With r2SCAN, with a whole hole, we obtain for trigonal CCa₂F₂N₂ (space group P-3m1) (element: C, hole: whole) a C K-edge energy at the first inflection point (full core hole) of 287.7 eV, a position of the lowest-energy peak in the carbon K-edge X-ray absorption spectrum calculated with a full 1s core hole of 288.1 eV, a X-ray absorption cross section at the first maximum of the carbon K edge in the full-core-hole approximation of 14.015 Mb and a C K-edge XANES main peak position with a full core hole of 288.1 eV. With Boltzmann equation in r2SCAN+U, we obtain for monoclinic Ag₂CuGeO₄ (space group C2/m) (temperature: 300) an average phonon linewidth-to-frequency ratio at 300 K from the Boltzmann transport equation with r2SCAN+U of 1.34 % and a proportion of κ_lat due to intermode phonon tunnelling at 300 K (Boltzmann transport, r²SCAN+U) of 1.70 %. Calculations on tetragonal intermetallic Rh₅Pt₄ (space group I4/mmm) with the Boltzmann equation for a metal (r2SCAN, scaled by Ziman's formula, with PBEsol's spin-orbit correction) yield a phonon-limited resistivity at 77 K from the Ziman formula (r2SCAN, including any spin-orbit correction) of 2.60 uOhm cm. With DFT (r2SCAN), we obtain for orthorhombic VFe₂AlB₄ (vanadium iron aluminum boride) (space group Pmmm) a calculated density of 5.63 g/cm³, a formation energy ΔEcp relative to the most competing phases of 3 meV/atom, a cohesive energy per atom of 5.78 eV/atom and a density of states at the Fermi level of 0.21 per eV per atom. With hybrid DFT (HSE06), we obtain for monoclinic Mn₂Cr₃O₁₂ (manganese chromium oxide) (space group P2₁/c) a calculated band-gap energy of 2.35 eV. With r2SCAN+rVV10, we obtain for orthorhombic Cu₃Se₄Te (space group Cmmm) a calculated density of 7.00 g/cm³, a formation energy ΔEcp relative to the most competing phases of 128 meV/atom, a cohesive energy per atom of 3.23 eV/atom and a density of states at the Fermi level of 0.53 per eV per atom. With DFT (r2SCAN), we obtain for tetragonal BeHgN₄Si₂(101) (space group I-4) (remark: may be polar) a surface energy per unit area of 1.65 J/m². Calculations on tetragonal Cu₂GeMgTe₄(101) (space group I-42m) with r2SCAN+rVV10 yield a surface energy per unit area of 0.54 J/m². Calculations on hexagonal Ti₂TaAlC₂ (titanium tantalum aluminum carbide) (space group P6₃/mmc) with DFT (r2SCAN) yield an imaginary part of the interband dielectric function averaged over 800–2500 nm of 31.4, an average C_abs/V of a small sphere in water (λ = 700–1350 nm) of 4.8 μm² per μm³ and an average C_abs/V of a small sphere in water (λ = 400–700 nm) of 13.4 μm² per μm³. Calculations on LiBC (space group P63/mmc) with r2SCAN+rVV10 yield a lattice contribution to the thermal conductivity at 300 K, maximized over direction (Boltzmann equation, r2SCAN functional) of 133.19 W/mK. Calculations on AgCuHgSiSe4 (space group I-4) with HSE06+D3 yield a calculated band-gap energy of 1.03 eV. With r2SCAN+U, we obtain for 2H-barium nickel trioxide(10-10) (no spin) a surface energy per unit area of 0.69 J/m².